According to MACE-MPA-0 (machine-learned potential), the (100) facet of Zr2HfN (space group No. 71) (9.9 Å film) has a surface energy σ of 1.99 J m⁻². According to DFT (PBEsol), the (100) facet of ordered Ga0.5Al0.5As (space group No. 44) (7.4 Å film) has a surface energy σ of 0.49 J m⁻². According to SevenNet-0 (machine-learned potential), the (100) facet of CrHfN (space group No. 129) (7.7 Å film) has a surface energy σ of 2.16 J m⁻². At the r2SCAN meta-GGA level, the (110) facet of Rh2Ir3 (space group No. 139) (5.7 Å film) shows a surface energy σ of 2.97 J m⁻². According to r2SCAN+D3(BJ)-ATM, the (100) facet of Ir2Ca3B (space group No. 15) (13.4 Å film) has a surface energy σ of 1.28 J m⁻². At the r2SCAN meta-GGA level, the (11-20) surface of PtNi3 (space group R-3m) (5.2 Å film) (remark: doubtful: the cell isn't fully relaxed) shows a surface energy σ of 2.18 J m⁻². At the DFT (PBEsol) level, the (100) surface of NiAl2 (space group C2/m) (12.8 Å film) shows a surface energy σ of 1.22 J m⁻². At the PET-MAD-S 1.6 (machine-learned potential) level, the (100) surface of SrTaIr (space group P4/nmm) (6.8 Å film) shows a surface energy σ of 1.54 J m⁻². At the DFT (PBEsol) level, the (110) facet of Bi4Y3Ca (space group No. 13) (11.2 Å film) shows a surface energy σ of 0.78 J m⁻². According to HSE06 hybrid DFT, the (11-20) surface of KZn4P3 (space group R-3m) (8.0 Å film) has a surface energy σ of 0.49 J m⁻². At the mBEEF level, the (110) facet of CuZr2Hf (space group No. 123) (8.9 Å film) (remark: doubtful: it includes the strain energy of another functional's geometry) shows a surface energy σ of 1.67 J m⁻². At the WC level, the (100) facet of ordered PbSe0.5Te0.5 (space group No. 31) (11.4 Å film) (remark: doubtful: it includes the strain energy of another functional's geometry) shows a surface energy σ of 0.40 J m⁻².